In₄Ga₂AsSb₅ in P3m1, no. 156, Pb atom occupying an In lattice site (site 2 of 4), site fraction 1/12; vdW-DF3-opt1; computed HOMO-LUMO gap 0.000 eV
Al₂PAs in Pmn2₁, no. 31, (1 0 0) surface plane, d_slab = 9.8 Å; HSE06; ionization energy 6.10 eV